First-principles data

Task: estimate the rVV10 result for a vanadium-for-Mn substitution in MnTe2 (manganese telluride) (P-3m1, No. 164) (1/9 substitution).
Answer: average DOS within approximately ±0.4 eV of the Fermi level 0.624 states/eV per atom, spin polarization near EF 17.46 %, total magnetic moment per cell 26.05 Bohr magnetons and maximum atom-resolved spin moment 3.309 Bohr magnetons

Task: estimate the PBEsol result for Si_Ge in Ni5Al2Ge (nickel aluminum germanide) (C2/m, No. 12) (1/4 substitution).
Answer: average DOS within approximately ±0.4 eV of the Fermi level 0.579 states/eV per atom